DFT results

Q: What does r2SCAN meta-GGA give for DySe2 in P4/nmm?
A: The Re(ε) at 633 nm is 1.3 and the imaginary part of the dielectric function at 633 nm is 1.9.

Q: What does r2SCAN meta-GGA give for CaLaMg2Ni in P4/mmm?
A: The Re(ε) at 633 nm is 2.1 and the imaginary part of the dielectric function at 633 nm is 12.

Q: What does r2SCAN meta-GGA give for ScPd2Ge3 in I4/mmm?
A: The Re(ε) at 633 nm is -6.7 and the imaginary part of the dielectric function at 633 nm is 26.

Task: estimate the r2SCAN meta-GGA result for Nb2W3B2 in C2/m.
Answer: Re(ε) at 633 nm 0.79 and imaginary part of the dielectric function at 633 nm 26